DFT results

[r2SCAN meta-GGA] cubic AlMn4Hf in F-43m, no. 216, neutral vacant Mn site (Va_Mn), 24-atom cell, from the pure elements (remark: doubtful): energy of formation = -0.19 eV
[r2SCAN meta-GGA] tetragonal CoCsC4O4 in I-4, no. 82, neutral vacant C site (Va_C), 40-atom cell, from the pure elements: energy of formation = 1.70 eV
[PET-MAD-S 1.6 (machine-learned potential)] tetragonal Cu4LaAsP2 in P4/nmm, no. 129, neutral Cu-on-La antisite defect (Cu_La), 32-atom cell, from the pure elements: energy of formation = 4.12 eV
[PET-MAD-S 1.6 (machine-learned potential)] tetragonal GaPt7Ca2Si3 in I-4m2, no. 119, neutral vacant Pt site (Va_Pt) (site 2 of 4), 26-atom cell, from the pure elements: energy of formation = 2.57 eV